Simulation summary

| formula | space group | case | method | result |
|---|---|---|---|---|
| WVS2Se2 | P3m1 | -2% biaxial strain in the (0001) plane | vdW-DF-cx | D(E) averaged from about 0.2 eV below to about 0.2 eV above EF 0.282 states/eV per atom; degree of spin polarisation around EF -25.30 %; largest atomic spin magnetic moment 0.771 μ_B |
| CdSnS2 | P4mm | P = 1 GPa | SCAN | D(E) averaged from about 0.2 eV below to about 0.2 eV above EF 0.097 states/eV per atom |
| Cd2CuO3 | Immm | - | DFT (PBE) | D(E) averaged from about 0.2 eV below to about 0.2 eV above EF 0.137 states/eV per atom |
| L12 MnPt3 | - | - | revPBE | D(E) averaged from about 0.2 eV below to about 0.2 eV above EF 0.827 states/eV per atom; mean Fermi speed 4.094 10⁵ m/s; degree of spin polarisation around EF 17.55 %; Hill-averaged shear modulus GH 80.12 GPa; Young's modulus (Voigt–Reuss–Hill average) 211.4 GPa; single-crystal elastic constant C11 268.0 GPa |
| TiMoS3Se | P3m1 | lattice parameters set to WMoS3Se values | PBE+D3(BJ) | D(E) averaged from about 0.2 eV below to about 0.2 eV above EF 0.270 states/eV per atom |
| Co2InSb | C2/m | (100) in-plane biaxial strain of -4.5% | DFT (PBEsol) | D(E) averaged from about 0.2 eV below to about 0.2 eV above EF 1.089 states/eV per atom; energy difference ΔE with respect to the unstrained lattice 51.65 meV atom⁻¹; mean biaxial stress (tension positive) -10.26 GPa |
| TiNb2Se6 | R-3 | - | rev-vdW-DF2 | D(E) averaged from about 0.2 eV below to about 0.2 eV above EF 0.558 states/eV per atom |
| ordered Ti0.5Zr0.5N | P4/mmm | P = 8 GPa | DFT (r2SCAN) | D(E) averaged from about 0.2 eV below to about 0.2 eV above EF 0.397 states/eV per atom; mean Fermi speed 7.638 10⁵ m/s |